Computed values

* AlCdSbSe (Pmn2_1), donors: 5, acceptors: 5, bias: 0.3: Kwant, on bands from HSE06 with spin-orbit coupling tunnelling current at a reverse bias of 0.3 V 4.7 log₁₀ of A/cm², tunnelling resistance at zero bias -4.6 log₁₀ of Ω cm², peak forward tunnelling current 3.1 log₁₀ of A/cm²
* GaCdAsS (R3m), donors: 5, acceptors: 5, bias: 0.3: Kwant, on bands from HSE06 with spin-orbit coupling tunnelling current at a reverse bias of 0.3 V 5.3 log₁₀ of A/cm², tunnelling resistance at zero bias -5.4 log₁₀ of Ω cm², peak forward tunnelling current 4 log₁₀ of A/cm²